First-principles data

Within HSE06, the (110) surface of InAlBP3 (Pmn21) (10.5 Å film) is found to have a mean distance to the nearest neighbour of 2.203 Å, a distance between the film's outermost nuclei of 9.991 Å and a shortest distance between two atoms of 1.903 Å. Within LDA, Bi substituting for Te (site 1 of 5) in Zn7Se2Te5 (Cm) (1 in 15) is found to have a calculated gap between filled and empty levels of 0.000 eV. Within r²SCAN, Rb<sub>2</sub>OsO<sub>2</sub>F<sub>4</sub> (C2/m, monoclinic) is found to have a calculated widest gap near the Fermi level of 2.095 eV and a calculated gap between filled and empty levels of 1.657 eV. Within r²SCAN+D3(BJ), an As<sub>O</sub> center in CsK<sub>4</sub>CuO<sub>2</sub>Se (P4/mmm, tetragonal) (site fraction 1/8) is found to have a net spin moment of the cell of 1 μB and a largest spin moment on one atom of 0.220 μB. Within r²SCAN, a Bi<sub>Sb</sub> center in Y<sub>4</sub>SiSb<sub>2</sub> (I-42d, tetragonal) (site fraction 1/8) is found to have a density of states within about 0.4 eV of the Fermi level of 0.767 states/eV per atom. A (110)-oriented surface of TaPt (P4/nmm, tetragonal) (9.4 Å slab) was studied in HSE06, where its density of states within about 0.2 eV of the Fermi level equals 0.614 states/eV per atom. SrAgO<sub>2</sub> (P4/mmm, tetragonal) was studied in PBEsol, where its density of states within about 0.4 eV of the Fermi level equals 0.150 states/eV per atom. Within r²SCAN, a neutral N vacancy (next to 3 Sc and 3 Y) in YScN2 (P-3m1) (48-atom cell) is found to have a mean outward shift of the defect site's first shell of neighbours of 0.077 Å and a largest shift of a host atom of 0.098 Å. Within N12, a Ge<sub>As</sub> center (next to 3 Ga and 1 In) in In<sub>3</sub>Ga<sub>4</sub>As<sub>2</sub>Sb<sub>5</sub> (P1, triclinic) (site fraction 1/4) (remark: doubtful) is found to have a substitution energy of 0.80 eV. Within TASK, Sr2BiNbO6 (R3) is found to have an onset of strong absorption (10 per μm) of 3.934 eV, a reflectance at 589 nm of 13.19 %, a refractive index at 589 nm of 2.141, an extinction coefficient at 589 nm of 0.000, a refractive index at 193 nm of 2.051 and an extinction coefficient at 193 nm of 1.244. Within r²SCAN, a (110)-oriented surface of Pt<sub>3</sub>Ag<sub>5</sub> (P4/mmm, tetragonal) (9.9 Å slab) is found to have a calculated band gap of 0.00 eV. Within r²SCAN, a Lu<sub>Ta</sub> center in baddeleyite-type TaNO (25% Lu doping) is found to have a lattice constant a of 5.236 Å, a lattice constant b of 4.837 Å, a lattice constant c of 5.464 Å, a mean distance from the doped site to its 7 nearest neighbours of 2.262 Å and a change in volume per atom of 6.814 %.